First-principles data

1. Pd2B(010) [Pnnm]/GaSb(110) [F-43m] interface: r2SCAN+rVV10 (remark: this method failed a lab check: work of separation) W_sep 1.49 J m-2
2. MgI2(0001) [P-3m1]/Bi2O3(010) [P21/c] interface, lattice match 2: r2SCAN+rVV10 W_sep 0.203 J m-2, shortest interatomic distance across the interface 3.44 Å, interfacial dipole energy -0.0294 eV
3. I4/mcm Ta2Ni(101) on Fm-3m Cu(100), fit 2: r2SCAN+rVV10 W_sep 4.12 J m-2, shortest interatomic distance across the interface 2.43 Å, work function of Ta2Ni minus that of Cu -0.289 eV
4. ZnTe: r2SCAN+rVV10 shear modulus 25 GPa, modulus of elasticity 65 GPa [measured: shear modulus 23.5 GPa, Young's modulus 61.1 GPa]
5. HfTe3(001) [P21/m]/CaPdF6(01-12) [R-3] interface: r2SCAN+rVV10 shortest interatomic distance across the interface 2.74 Å, interfacial dipole energy -1.68 eV
6. HfB2(11-20) [P6/mmm] deposited on Bi2GeO5(100) [Cmc21]: r2SCAN+rVV10 with HSE06 band edges (remark: this method failed a lab check: a barrier's change between two metals on one substrate) electron injection barrier 0.311 eV, hole injection barrier 3.22 eV
7. Li(111) [Im-3m]/Zr3O(0001) [R-3c] interface: r2SCAN+rVV10 W_sep 1.82 J m-2, shortest interatomic distance across the interface 2.80 Å, work function of Li minus that of Zr3O -1.49 eV
8. GaSb(100) [F-43m]/InP(100) [F-43m] interface, lattice match 2: r2SCAN+rVV10 shortest interatomic distance across the interface 2.39 Å, interfacial dipole energy -0.514 eV
9. V(110) [Im-3m] deposited on Al4CO4(010) [Cmc21], lattice match 2: r2SCAN+rVV10 with HSE06 band edges (remark: this method failed a lab check: a barrier's change between two metals on one substrate) electron injection barrier 1.72 eV, hole injection barrier 3.49 eV
10. P-3m1 BaMg2Sb2(0001) on F-43m GaAs(111)A, fit 2: r2SCAN+rVV10 W_sep 0.927 J m-2, shortest interatomic distance across the interface 2.74 Å, interfacial dipole energy -0.814 eV
11. Ti5Si4(001) [P41212]/Ba2ZrS4(001) [I4/mmm] interface: r2SCAN+rVV10 (remark: this method failed a lab check: work of separation) W_sep 1.50 J m-2
12. Ba6BiP3 (space group P21/m): derived from HSE06 and from an estimate of the branch point (r2SCAN+rVV10) shifted charge neutrality level (CNL) relative to the CBM -0.669 eV
13. W(100) [Im-3m] deposited on HfO2(001) [P42/nmc]: r2SCAN+rVV10 with HSE06 band edges (remark: this method failed a lab check: a barrier's change between two metals on one substrate) electron injection barrier 1.78 eV, hole injection barrier 4.52 eV
14. P42/mnm TiO2(100) on Fm-3m CaTe(100): r2SCAN+rVV10 W_sep 0.802 J m-2, shortest interatomic distance across the interface 2.29 Å, interfacial dipole energy 0.701 eV
15. Os(10-10) [P63/mmc]/WC(10-10) [P-6m2] interface: r2SCAN+rVV10 W_sep 5.74 J m-2, shortest interatomic distance across the interface 1.92 Å, work function of Os minus that of WC -0.413 eV
16. Pt2Ge3(001) [Pnma]/V3Si(100) [Pm-3n] interface: r2SCAN+rVV10 W_sep 3.44 J m-2, shortest interatomic distance across the interface 2.41 Å, work function of Pt2Ge3 minus that of V3Si 0.954 eV
17. LaRh6Sb4 (space group P-6m2): r2SCAN+rVV10 crystallographic density Dx 10.28 g/cm³, formation energy ΔEcp relative to the most competing phases -11 meV per atom, cohesive energy 5.25 eV/atom, electronic DOS g(EF) 0.52 per eV per atom
18. Ag(111) on Sn-terminated CaSnO3(010) (orthorhombic perovskite structure): r2SCAN+rVV10 (remark: this method failed a lab check: a work of adhesion's change between two substrates) W_sep 1.23 J m-2, work of adhesion Wad (at most 2γ_metal) 1.23 J m-2, equilibrium wetting angle θeq 90.4 degrees
19. MoPt on top of a-Al2O3: r2SCAN (remark: a learned potential made the glass) electrode work function (WF) after interface cleavage 4.45 eV, unrelaxed W_sep 1.81 J m-2
20. Nb3Ge(110) [Pm-3n]/CaTiO3(100) [Pnma] interface: r2SCAN+rVV10 shortest interatomic distance across the interface 2.02 Å, interfacial dipole energy -0.297 eV
21. LaZn5(0001) [P6/mmm]/MgSb2O6(101) [P42/mnm] interface, lattice match 2: r2SCAN+rVV10 shortest interatomic distance across the interface 2.02 Å, interfacial dipole energy -1.26 eV
22. Y2C(10-14) [R-3m]/BiOI(001) [P4/nmm] interface: r2SCAN+rVV10 shortest interatomic distance across the interface 3.08 Å, interfacial dipole energy -1.69 eV
23. PaAs(100) [Fm-3m]/BaTiO3(100) [Amm2] interface: r2SCAN+rVV10 shortest interatomic distance across the interface 2.58 Å, interfacial dipole energy -0.973 eV
24. Pt2Si(100) [I4/mmm] deposited on Ba3V2O8(0001) [R-3m], lattice match 4: r2SCAN+rVV10 with HSE06 band edges (remark: this method failed a lab check: a barrier's change between two metals on one substrate) electron injection barrier 3.87 eV, hole injection barrier 1.47 eV